Simulation summary

| Formula | Space group | System | Theory | Remark | Result |
|---|---|---|---|---|---|
| trigonal ordered Cd$_{0.75}$Zn$_{0.25}$S | No. 156 | - | MS2 | - | calculated band gap 1.50 eV |
| tetragonal Y$_2$Sc$_4$InN$_7$ | No. 107 | - | r²SCAN | doubtful: it includes the strain energy of another functional's geometry | heat of formation -1.78 eV per atom |
| tetragonal W$_2$Mo$_2$GeSi$_7$ | No. 99 | - | WC | - | D(E) averaged from about 0.4 eV below to about 0.4 eV above E$_F$ 0.130 states/eV per atom |
| gamma-triphosphorus pentanitride | - | -1.2% uniaxial deformation along [001] | PBEsol | without LO-TO splitting | maximum zone-center phonon frequency (no LO-TO splitting) 1164 1/cm |
| rhombohedral MgCdZrGeO$_6$ | No. 146 | - | r²SCAN | - | heat of formation -2.52 eV per atom |
| GeSi3C6 | Cm | - | PET-MAD-S 1.6 (machine-learned potential) | - | volume 9.7 Å^3/atom |
| tetragonal ZrWO$_5$ | No. 107 | 4.5 GPa | PBEsol | - | volume strain ε$_V$ -3.395 % |
| monoclinic ordered PtSe$_{0.5}$Te$_{1.5}$ | No. 6 | - | WC | - | D(E) averaged from about 0.4 eV below to about 0.4 eV above E$_F$ 0.345 states/eV per atom |
| BeLu2P2S | P-6m2 | - | PBE | doubtful: the cell is unstable against strain in DFT | single-crystal elastic constant C11 81.82 GPa; single-crystal elastic constant C12 41.62 GPa; single-crystal elastic constant C13 41.17 GPa; single-crystal elastic constant C33 162.8 GPa; single-crystal elastic constant C44 -46.23 GPa |
| orthorhombic CdF$_2$ (cadmium fluoride) | No. 60 | - | PBE | doubtful | hole effective mass m$_h$* harmonically averaged over directions 2.834 m_e |
| orthorhombic FeCo$_2$Pt | No. 47 | - | PBE | - | net magnetization 1.57 Bohr magnetons per atom |
| rhombohedral K$_4$AlTaCl$_{12}$ | No. 166 | (10$\bar{1}$0) in-plane biaxial strain of +0.8% | HSE06@PBE | - | calculated band gap 2.87 eV |